crystal; space group; case; theory; remark; substitution energy E_sub [eV]
Cr₅BSi₃; P6₃/mcm, hexagonal; substitutional niobium impurity at the chromium site (Nb_Cr) (8-fold site), 1 in every 20 substituted; PBEsol; -; 0.75
MgBeSi₂P₄; I-4, tetragonal; substitutional tin impurity at the silicon site (Sn_Si) (site 2 of 2), 1 in every 10 substituted; PBEsol; -; 0.42
Mg₃Ir₂CuIn₃; P-62m, hexagonal; substitutional calcium impurity at the magnesium site (Ca_Mg), 1 in every 9 substituted; PBEsol; -; -0.08
Ba₆Ni₅O₁₅; R32, rhombohedral; substitutional platinum impurity at the nickel site (Pt_Ni) (site 2 of 3), 1 in every 5 substituted; AM05; doubtful: it includes the strain energy of another functional's geometry; 0.36